Simulation summary

Within r2SCAN, the (111) surface of bridgmanite (MgSiO3) (Pnma) is found to have a surface energy of 1.1 J/m².
Y2MgGe2(1 1 1) surface (Cmmm) was studied in r2SCAN, where its surface energy equals 1.0 J/m².
AgGeAsSe(0001) surface (R3m) was studied in RPBE, where its surface energy equals 0.2 J/m².
W2GaC(10-12) surface (P6_3/mmc) was studied in r2SCAN, where its surface energy equals 1.9 J/m².
RhGa5(2 1 1) surface (I4/mcm) was studied in r2SCAN, where its surface energy equals 0.9 J/m².
MoNi9Zn2(1 0 0) surface (P4/mmm) was studied in r2SCAN, where its surface energy equals 2.5 J/m².
The (111) surface of Tb3Se4 (I-43d) was studied in r²SCAN+rVV10 (remark: perhaps lowered by a distortion), where its surface energy equals 0.8 J/m².
Within r2SCAN, ordered CdSe0.5S0.5(1 0 0) surface (P-4m2) is found to have a surface energy of 0.4 J/m².